MS1 predicts that MgS (#8) has an electron effective mass m* of 0.29 m_0.
rev-vdW-DF2 gives a sheet of Lu2CCl2 (R-3m) (2 layers) an electron effective mass m* of 0.30 m_0.